1. RbMoBr6 (R-3m): r2SCAN+U+rVV10 shear modulus of elasticity 7 GPa, elastic modulus 17 GPa
2. BaMo2O3(PO4)(P2O7) (Cc): r2SCAN+U shear modulus of elasticity 39 GPa, elastic modulus 96 GPa
3. ThCe2O6 (Immm): r2SCAN shear modulus of elasticity 82 GPa, elastic modulus 215 GPa
4. orthorhombic GeSe: r2SCAN+rVV10 shear modulus of elasticity 20 GPa, elastic modulus 49 GPa
5. Ni3P2O8 (Cmce): r2SCAN+U shear modulus of elasticity 88 GPa, elastic modulus 225 GPa
6. AgAsS (Pnma): r2SCAN+rVV10 shear modulus of elasticity 10 GPa, elastic modulus 29 GPa
7. CuNaRb2F6 (Fm-3m): r2SCAN+U shear modulus of elasticity 29 GPa, elastic modulus 73 GPa
8. SnMgSc (I4/mmm): r2SCAN shear modulus of elasticity 40 GPa, elastic modulus 100 GPa
9. InPtLu (P-62m): r2SCAN shear modulus of elasticity 40 GPa, elastic modulus 108 GPa
10. Zn2Y5 (C2/c): r2SCAN shear modulus of elasticity 15 GPa, elastic modulus 40 GPa
11. YZrSn (I4/mmm): r2SCAN shear modulus of elasticity 41 GPa, elastic modulus 105 GPa
12. B27-TiB: r2SCAN shear modulus of elasticity 202 GPa, elastic modulus 462 GPa [measured: Young's modulus = 467 GPa (whisker)]